Calculated properties

- additional O atom in a-Ta50C25N25, in one cell, at the highest saddle of the easiest endless path, with nearby atoms Ta 2.04, Ta 2.08, Ta 2.09 Å away, without zero-point energy: PBEsol on rescaled r²SCAN geometries (remark: not checked against measurements; for H in metallic glasses such barriers are mostly above the measured ones; a learned potential made the glass) activation energy of permeation (per atom, from triplet O2 gas) -1.22 eV, activation energy of diffusion 2.49 eV
- an extra Cl atom in amorphous Ta2N, mean over cells, without zero-point energy: PBEsol on rescaled r²SCAN geometries (remark: not checked against measurements; a saddle's energy may be too low, if the glass itself settled; an unconverged hop may be higher; a cell of the glass isn't fully settled; for H in metallic glasses such barriers are mostly above the measured ones; a learned potential made the glass) activation energy of permeation (per atom, from Cl2 gas) 2.45 eV
- an extra H atom in amorphous Ir45Ta55, in one cell, at the highest saddle of the easiest endless path, with nearby atoms Ir 1.70, Ta 1.86, Ta 1.86 Å away, without zero-point energy: r²SCAN (remark: this method missed its lab check on diffusion barriers; for H in metallic glasses such barriers are mostly above the measured ones; a learned potential made the glass) activation energy of permeation (per atom, from H2 gas) 0.52 eV, activation energy of diffusion 0.89 eV
- an extra O atom in amorphous W4N, in one cell, at the highest saddle of the easiest endless path, with nearby atoms W 2.00, W 2.00, W 2.10, W 2.11 Å away, without zero-point energy: r²SCAN (remark: not checked against measurements; for H in metallic glasses such barriers are mostly above the measured ones; a learned potential made the glass) activation energy of permeation (per atom, from triplet O2 gas) -0.84 eV
- additional Cl atom in a-Ta4N5, mean over cells, without zero-point energy: r²SCAN (remark: not checked against measurements; an unconverged hop may be higher; leaves out a cell with no converged saddle; for H in metallic glasses such barriers are mostly above the measured ones; a learned potential made the glass) activation energy of permeation (per atom, from Cl2 gas) 2.94 eV
- additional F atom in a-Ti42Si8N50, in one cell, at the highest saddle of the easiest endless path, with nearby atoms Ti 1.97, Ti 2.01, N 2.15, N 2.25 Å away, without zero-point energy: PBEsol on rescaled r²SCAN geometries (remark: not checked against measurements; for H in metallic glasses such barriers are mostly above the measured ones; a learned potential made the glass) activation energy of permeation (per atom, from F2 gas) -1.38 eV, activation energy of diffusion 3.06 eV
- additional N atom in a-Ta36Si14N50, in one cell, at the highest saddle of the easiest endless path, with nearby atoms Ta 1.89, Ta 1.99, Ta 2.23 Å away, without zero-point energy: PBEsol on rescaled r²SCAN geometries (remark: not checked against measurements; a saddle's energy may be too low, if the glass itself settled; exchange with the host's own atoms wasn't searched, and may be easier; for H in metallic glasses such barriers are mostly above the measured ones; a learned potential made the glass) activation energy of permeation (per atom, from N2 gas) 1.18 eV
- additional H atom in a-TiN, in one cell, at the highest saddle of the easiest endless path, with nearby atoms N 1.40, Ti 1.78, Ti 2.26 Å away, without zero-point energy: r²SCAN (remark: not checked against measurements; for H in metallic glasses such barriers are mostly above the measured ones; a learned potential made the glass) activation energy of permeation (per atom, from H2 gas) 1.28 eV, activation energy of diffusion 1.97 eV